Computed values

At the HSE06@PBE level, the (100) surface of InAl2P3 [Imm2] (5.9 Å film) shows an electron affinity of 4.67 eV.